{"compound": "vacant N site close to the coherent, pseudomorphic Al0.25Ga0.75N/GaN(0001) interface", "system": "1.6 Å into GaN from interface 1, Ga-polarity (0001) face of GaN touching Al0.25Ga0.75N, 4 bonds to Ga", "method": "HISS", "remark": "one site in one model; shallow levels aren't counted", "lowest-energy charge state with the Fermi level at the GaN valence band edge [e]": 3, "most stable defect charge when the Fermi energy is at the bottom of the GaN conduction band [e]": -1}
{"compound": "a 3-layer stack of BN in Ab Ca Ac stacking", "system": "sites lettered from the bottom, anions in capitals", "method": "HSE06-D3(BJ) on r2SCAN+rVV10 geometries", "remark": "not checked against measurements", "potential step ΔV (upper minus lower vacuum) [mV]": -113.3, "2D polarization P_z (+z upward, normal to the layers) [pC/m]": -1.003}
{"compound": "Si–N bond cleavage by F⁻ in the silicon nitride cluster model Si(OH)3-NHSiF3 in aqueous solution", "system": "3 additional explicit H₂O, etchant at 1 mol L⁻¹, associative reaction path", "method": "LC-ωPBE-D3(BJ)/SMD//B3LYP-D4", "remark": "this method missed its lab check", "ΔG_RC relative to isolated reactants (T = 25 °C) [kJ mol⁻¹]": 12.4, "free energy of the Si–F bond-forming transition state TS1 relative to the isolated reactants at 25 °C [kJ mol⁻¹]": 73.2, "free energy of the adduct intermediate relative to the isolated reactants at 25 °C [kJ mol⁻¹]": 17.8, "ΔG‡(TS2) with respect to the separated reactants for Si–N bond scission at 25 °C [kJ mol⁻¹]": 81.0, "Gibbs energy ΔG of the post-reactive complex relative to the reactants at infinite separation (25 °C) [kJ mol⁻¹]": 13.9}
{"compound": "the gas-phase dissociative electron attachment e⁻ + ZnCl(NMe2) → Zn(NMe2)⁻ + Cl", "method": "r2SCAN-D4//ωB97X-D3(BJ)", "remark": "not checked against measurements", "thermochemical threshold at 0 K [eV]": 3.18}
{"compound": "Pt(PF3)2(ads) → Pt(PF3)(ads) + PF3(ads) on PtSi(011) with Si termination, axes b < a < c", "method": "harmonic transition-state theory on optB88-vdW//rev-vdW-DF2", "remark": "the same calculation in rev-vdW-DF2 missed its lab check on barriers", "log10 k_f(200 °C) in s⁻¹": 4.1, "log10 k_f(300 °C) in s⁻¹": 5.6, "log10 k_f(400 °C) in s⁻¹": 6.7, "log10 of the backward rate constant in site⁻¹ s⁻¹ at 300 °C and unit coverages": 11.4}
{"compound": "interstitial H in a stack of amorphous HfO2 between Ru(0001) electrodes", "system": "7.5 Å from the electrode's outer plane at interface 1, in the amorphous HfO2, 10.5×10¹³ per cm²", "method": "LAK", "remark": "one site in one model; includes a wider rearrangement of the stack; far spins add noise; only one void was searched; not checked against measurements", "formation energy at the metal gate Fermi level, chemical potential from H2 molecules [eV]": -0.74}
{"compound": "a-InGaZnO (In:Ga:Zn = 4:2:3)", "system": "O atom (bonded to 2 In and 2 Zn; 2.54 Å from the defect) at an O vacancy holding one H (charge -1; as H on metal; the missing O was bonded to 1 In, 1 Ga and 1 Zn; nearest metals Ga at 1.4 Å, In at 1.8 Å, Zn at 2.2 Å, In at 3.2 Å and Zn at 3.3 Å)", "method": "HSE06 on r2SCAN geometries", "remark": "such values missed their lab check; a learned potential made the glass; it may ionize in a larger cell; metals trap two of the electrons, and in HSE06 such forms are almost never as stable as charge +1", "¹⁷O QCC (C_Q) [MHz]": 2.67}
{"compound": "α-cristobalite SiO2(101) slab terminated by 2.4 Me3SiO and 2.4 OH groups per nm² of surface", "system": "surface O atom (bonded to Si, and to Si of the adsorbate; 3.3 Å below the adsorbate-free surface's top heavy atom) beside the adsorbed product of the step O-H* + SiMe3(NMe2) → O-SiMe3* + HNMe2, adsorption density 0.61 nm⁻²", "method": "r2SCAN on r2SCAN+rVV10 geometries", "remark": "one of several forms of this termination; the product may have lower forms", "initial-state Bader charge of O (no core hole) [e]": -1.63, "Bader charge of O with the core hole (hole charge included) [e]": -0.91}
{"compound": "C in place of N at the 180° domain wall on (21-30) in wurtzite AlN", "system": "an IDB* with a kink every 2½ cells, whose step moves those kinks, at +2% biaxial strain across the polar axis, charge -1, one defect per 82 Å² of wall", "method": "PBEsol on r2SCAN+rVV10 geometries", "remark": "not checked against measurements", "pristine-wall migration barrier for the same area of wall [eV]": 0.752}
{"compound": "shorted FeCAP made of (001)-oriented Pca21 Hf0.5Zr0.5O2 and W(110) electrodes", "system": "8 cation planes, ordered cation sublattice, film's in-plane lattice imposed on bcc W, abrupt monodomain model, P taken from the cubic fluorite reference, top-interface H excess of 1/2 per topmost cation", "method": "PBEsol on r2SCAN+rVV10 geometries", "remark": "not checked against measurements; such voltages were far off in lab checks, mostly with the wrong sign", "built-in bias V_bi (TE minus BE electron barrier, D = 0) [V]": 0.04}
{"compound": "reaction Ir(acac)* → Ir* + acac* on Al/Ir-terminated IrAl(110)", "system": "acac: acetylacetonate", "method": "r2SCAN+rVV10//rev-vdW-DF2", "remark": "the same calculation in rev-vdW-DF2 missed its lab check; the saddle is mainly another motion than the bond's breaking", "E_a from the adsorbed reactant [eV]": 1.30}
{"compound": "amorphous In-Ga oxide (In:Ga = 1:1)", "system": "In atom (bonded to 5 O; 3.76 Å from the defect) at an O vacancy holding two H (charge +2; as one H on metal and a hydroxyl; the missing O was bonded to 1 In and 2 Ga; nearest metals Ga at 1.8 Å, Ga at 1.9 Å, In at 2.4 Å, Ga at 3.4 Å and In at 3.8 Å)", "method": "HSE06 on r2SCAN geometries", "remark": "such values missed their lab check, which had only other elements; a learned potential made the glass", "¹¹⁵In quadrupolar coupling constant C_Q [MHz]": -290}